First-principles data

Calculations on Y2CBi (space group R-3m) with r²SCAN yield a density of states at the Fermi level with spin-orbit coupling of 0.30 per eV per atom.
Calculations on Zn₅Au₂Rh (space group I4/mmm) with r²SCAN yield a mean atoms-in-molecules (AIM) charge on Rh of -0.70 e, a mean atoms-in-molecules (AIM) charge on Au of -0.54 e and a mean atoms-in-molecules (AIM) charge on Zn of 0.35 e.